Computed values

DFT (r2SCAN) gives Mn3Cu4Ge2 (space group P-62m) a magnetization M of 1.2 μ_B/atom.
MACE-MPA-0 (machine-learned potential) gives Ta$_{3}$Mo$_{13}$ (space group Pm-3m) a mean atomic volume of 16 Å³/atom.
GAM gives a neutral Ir$_{Sc}$ center in Sc$_{2}$HfIr$_{9}$ (space group P4/mmm) (relative to the pure elements, supercell of 24 atoms) (remark: doubtful: it includes the strain energy of another functional's geometry) a formation enthalpy of 1.4 eV.
DFT (r2SCAN) gives the (101) ZrAu surface (space group P4/nmm) (t$_{film}$ = 12.2 Å) a theoretical band-gap energy of 0.0 eV.